Ca4H3F5 [Pm] was studied in SCAN, where its harmonic average of the effective mass of holes over crystal directions equals 3.283 m_e. The (010) surface of Ag2Cu7Al3 [Imm2] (11.1 Å film) was studied in r2SCAN+D3(BJ)-ATM, where its surface formation energy equals 2.05 J/m2. A neutral Al vacancy (site 5 of 8) in Al8PAs3Sb4 [Pm] (32-atom cell) was studied in SOGGA, where its calculated highest occupied to lowest unoccupied eigenvalue gap equals 0.000 eV. a PtNi2Cu3(010) slab [#8] (t_film = 5.2 Å) was studied in r2SCAN, where its magnetization M equals 0.27 μ_B/atom. A Hf-for-Zr substitution (Hf(Zr)) (12-fold site) in Zr3TiRh4 [#123] (1/12 substitution) was studied in HSE06, where its ΔE_sub equals -0.27 eV. Within SG4, Zr3Pt3Zn2Ga [#38] (remark: doubtful: it includes the strain energy of another functional's geometry) is found to have an alloy formation enthalpy from the P-62m parent compounds ZrPtGa and ZrPtZn of -1.801 meV/atom. Within DD-r2SCANH, a neutral O vacancy defect (Vac(O)) (site 2 of 6) in Cd3B2O6 [#2] (supercell size: 44 atoms) is found to have a calculated widest DOS gap near the Fermi level EF of 3.830 eV and a calculated highest occupied to lowest unoccupied eigenvalue gap of 3.830 eV. YZrZn2 [#225] was studied in PBEsol, where its density of electronic states g(E) within roughly 0.2 eV on either side of the Fermi level equals 1.091 states/eV per atom, its Fermi-surface average of vF equals 2.355 10⁵ m/s, its VRH shear modulus G equals 33.96 GPa, its aggregate Young's modulus Y (VRH) equals 90.17 GPa, its single-crystal elastic constant C11 equals 111.5 GPa and its single-crystal elastic constant C12 equals 75.08 GPa.